LAK on r2SCAN geometries gives an In atom (bonded to 5 O; 3.62 Å from the defect) at an O vacancy (charge +2; the missing O was bonded to 1 In and 2 Ga; nearest metals Ga at 2.1 Å, In at 2.2 Å, Ga at 2.6 Å, Ga at 2.8 Å and In at 3.6 Å) in amorphous In-Ga-O with In:Ga = 2:1 (remark: such values missed their lab check, which had only other elements; a learned potential made the glass; includes a lasting rearrangement of the glass; the sign means little, as η is near 1) a ¹¹⁵In quadrupolar coupling constant C_Q of -306 MHz.